Calculated properties

crystal & system & method & remark & result \\
\hline
parallel bilayer of GaSe-type AlS on PtS2 sliding from AbC AbbA to AbC BccB stacking & registry given bottom first, anions in caps, strained to a shared lattice constant a & LDA & not checked against measurements & lattice parameter a 3.516 Å; change in the electrostatic potential step (top vacuum minus bottom vacuum) -183.3 mV; switchable P_2D (half the absolute change in vertical dipole per area) 0.811 pC/m; per-cell sliding energy barrier out of AbC AbbA stacking 18.46 meV per unit cell; sliding energy barrier per unit area out of AbC AbbA stacking 1.724 meV/Å^2; energy barrier to sliding out of AbC BccB stacking 13.73 meV per unit cell \\
parallel bilayer of GaSe-type AlSe sliding from AbbA BccB to AbbA CaaC stacking & bottom-up stacking notation, uppercase anions & r2SCAN+rVV10 & - & unit-cell parameter frozen at the single-layer value 3.741 Å \\
PtSSe on PtS2 with the S plane at the interface (S-Pt-Se upward), sliding from AbC AcB to AbC BaC stacking & registry given bottom first, anions in caps, strained to a shared lattice constant a & optB86b-vdW & not checked against measurements & lattice parameter a 3.582 Å; change in the electrostatic potential step (top vacuum minus bottom vacuum) -203.0 mV; switchable P_2D (half the absolute change in vertical dipole per area) 0.899 pC/m \\
a bilayer of α-In2Se3-type Al2Se3 (fourfold side up) on α-In2Se3-type Al2Se3 (fourfold side down) sliding from AbBcA BaCcB to AbBcA CbAaC stacking & sites lettered from the bottom, anions in capitals & rev-vdW-DF2 & not checked against measurements & unit-cell parameter frozen at the single-layer value 3.765 Å; change in the electrostatic potential step (top vacuum minus bottom vacuum) -52.7 mV; switchable P_2D (half the absolute change in vertical dipole per area) 0.233 pC/m; C11 (2D, monolayer) 98.8 N/m; C12 (2D, monolayer) 30.3 N/m \\
bilayer of GaSe-type GaInS2 (S-In-Ga-S from the bottom) on PtSe2 sliding from AbC AccA to AbC BaaB stacking & registry given bottom first, anions in caps, strained to a shared lattice constant a & LDA & not checked against measurements & lattice parameter a 3.669 Å; change in the electrostatic potential step (top vacuum minus bottom vacuum) -113.0 mV; switchable P_2D (half the absolute change in vertical dipole per area) 0.500 pC/m; sliding barrier out of AbC AccA stacking 22.02 meV per unit cell; sliding barrier per area out of AbC AccA stacking 1.889 meV/Å^2; sliding barrier out of AbC BaaB stacking 20.10 meV per unit cell \\
1L AlGaSe3 (α-In2Se3 prototype, bottom→top Se-Al-Se-Ga-Se) & relaxation started from the polar configuration with the tetrahedral metal site below the octahedral one & r2SCAN+rVV10 & another form is lower than the polar one & lattice parameter a 3.772 Å \\
6-layer stack of BN in Ab Bc Ca Bc Ca Bc stacking & bottom-up stacking notation, uppercase anions & LDA & not checked against measurements & unit-cell parameter frozen at the single-layer value 2.489 Å; ΔV (top vacuum − bottom vacuum) 147.6 mV; perpendicular 2D polarization P_⊥ (positive from bottom to top) 1.307 pC/m \\
an antiparallel bilayer of GaSe-type AlS on HfS2 sliding from AbC AccA to AbC BaaB stacking & sites lettered from the bottom, anions in capitals, strained to a common lattice & r2SCAN+rVV10 & not checked against measurements & lattice parameter a 3.590 Å; HfS2 layer biaxial strain -1.02 %; biaxial strain of the GaSe-type AlS layer 0.93 %; change in the electrostatic potential step (top vacuum minus bottom vacuum) -28.9 mV; switchable P_2D (half the absolute change in vertical dipole per area) 0.128 pC/m; interlayer binding energy (in AbC AccA stacking) 16.02 meV/Å² \\
GaSe-type Ga2SeTe bilayer (upper layer Se-Ga-Ga-Te, lower layer Te-Ga-Ga-Se, from the bottom) sliding from AbbA BccB to AbbA CaaC stacking & bottom-up stacking notation, uppercase anions & rev-vdW-DF2 & not checked against measurements & unit-cell parameter frozen at the single-layer value 3.945 Å; change in the electrostatic potential step (top vacuum minus bottom vacuum) 27.4 mV; switchable P_2D (half the absolute change in vertical dipole per area) 0.121 pC/m; C11 (2D, monolayer) 63.9 N/m; C12 (2D, monolayer) 13.8 N/m \\
1L Al2SeTe2 (α-In2Se3 prototype, bottom→top Se-Al-Te-Al-Te) & relaxation started from the polar configuration with the tetrahedral metal site below the octahedral one & r2SCAN+rVV10 & another form is lower than the polar one & lattice parameter a 3.960 Å \\
bilayer of GaSe-type Ga2SSe (S-Ga-Ga-Se from the bottom) sliding from AbbA BaaB to AbbA CbbC stacking & bottom-up stacking notation, uppercase anions & optB86b-vdW & not checked against measurements & unit-cell parameter frozen at the single-layer value 3.684 Å; change in the electrostatic potential step (top vacuum minus bottom vacuum) 0.6 mV; switchable P_2D (half the absolute change in vertical dipole per area) 0.003 pC/m \\
parallel bilayer of CdI2-type ZnBr2 on SnSe2 sliding from AbC AbC to AbC BcA stacking & registry given bottom first, anions in caps, strained to a shared lattice constant a & LDA & not checked against measurements & lattice parameter a 3.721 Å; change in the electrostatic potential step (top vacuum minus bottom vacuum) -22.1 mV; switchable P_2D (half the absolute change in vertical dipole per area) 0.098 pC/m; interlayer slip barrier from AbC AbC stacking 18.50 meV per unit cell; sliding barrier per unit area out of AbC AbC stacking 1.543 meV/Å^2; interlayer slip barrier from AbC BcA stacking 7.21 meV per unit cell \\
a 5-layer stack of H-MoTe2 in AbA BcB CaC AbA CaC stacking & sites lettered from the bottom, anions in capitals & rev-vdW-DF2 & not checked against measurements & unit-cell parameter frozen at the single-layer value 3.523 Å; ΔV (top vacuum − bottom vacuum) -117.4 mV; perpendicular 2D polarization P_⊥ (positive from bottom to top) -1.039 pC/m \\
a 4-layer stack of GaSe in AbbA CaaC AbbA BccB stacking & sites lettered from the bottom, anions in capitals & optB86b-vdW & not checked against measurements & unit-cell parameter frozen at the single-layer value 3.773 Å; ΔV (top vacuum − bottom vacuum) -23.5 mV; perpendicular 2D polarization P_⊥ (positive from bottom to top) -0.208 pC/m \\
α-In2Se3-type GaInSeTe2 monolayer, atomic planes Te/Ga/Se/In/Te from bottom to top & relaxation started from the polar configuration with the tetrahedral metal site below the octahedral one & r2SCAN & not checked against measurements & lattice parameter a 4.183 Å; thickness measured from the bottom atomic plane to the top atomic plane 6.70 Å; vertical position of the middle anion relative to the mean of the two metal heights (positive up) 0.344 Å; perpendicular 2D polarization P_⊥ (positive from bottom to top) -9.8 pC/m; electrostatic potential offset of the upper vacuum from the lower vacuum -1.106 V \\
antiparallel bilayer of H-WTe2 on SnS2 sliding from AbC AcA to AbC BaB stacking & registry given bottom first, anions in caps, strained to a shared lattice constant a & LDA & not checked against measurements & lattice parameter a 3.540 Å \\
MoS2, 6 layers, stacked AbA BcB CaC BcB AbA BcB & bottom-up stacking notation, uppercase anions & rev-vdW-DF2 & not checked against measurements & unit-cell parameter frozen at the single-layer value 3.163 Å; ΔV (top vacuum − bottom vacuum) -63.2 mV; perpendicular 2D polarization P_⊥ (positive from bottom to top) -0.560 pC/m \\
GaS multilayer (N = 4) with stacking sequence (AbbA)(BaaB)(AccA)(CaaC) & bottom-up stacking notation, uppercase anions & r2SCAN+rVV10 & - & unit-cell parameter frozen at the single-layer value 3.576 Å \\
a bilayer of ZrSSe (S-Zr-Se from the bottom) on ZrSSe (Se-Zr-S from the bottom) sliding from AcB CbA to AcB AcB stacking & sites lettered from the bottom, anions in capitals & optB86b-vdW & not checked against measurements & unit-cell parameter frozen at the single-layer value 3.708 Å \\
two MoSSe layers sliding from AbA BcB to AbA CaC stacking, the top one S-Mo-Se and the bottom one Se-Mo-S from below & in-plane lattice strained -2% along both axes, site letters run upward, cations lowercase and anions uppercase & r2SCAN+rVV10 & not checked against measurements & lattice constant (fixed at the monolayer value under this strain) 3.171 Å; magnitude of the vacuum-level difference across a freestanding MoSSe layer on this lattice 0.759 V; change in the electrostatic potential step (top vacuum minus bottom vacuum) 120.7 mV; switchable P_2D (half the absolute change in vertical dipole per area) 0.534 pC/m; energy per unit area required to separate the layers 22.10 meV/Å^2; barrier height along the sliding path 14.70 meV per unit cell \\
parallel bilayer of CdI2-type ZnCl2 on HfS2 sliding from AbC AbC to AbC BcA stacking & registry given bottom first, anions in caps, strained to a shared lattice constant a & r2SCAN+rVV10 & not checked against measurements & lattice parameter a 3.589 Å; HfS2 layer biaxial strain -1.05 %; biaxial strain of the CdI2-type ZnCl2 layer 1.77 %; change in the electrostatic potential step (top vacuum minus bottom vacuum) -29.5 mV; switchable P_2D (half the absolute change in vertical dipole per area) 0.131 pC/m; interlayer binding energy, AbC AbC stacking 14.45 meV/Å^2 \\
a bilayer of PtSSe (Se-Pt-S from the bottom) on H-MoTe2 sliding from AbA BcA to AbA CaB stacking & sites lettered from the bottom, anions in capitals, strained to a common lattice & optB86b-vdW & not checked against measurements & lattice parameter a 3.569 Å; change in the electrostatic potential step (top vacuum minus bottom vacuum) 148.5 mV; switchable P_2D (half the absolute change in vertical dipole per area) 0.657 pC/m \\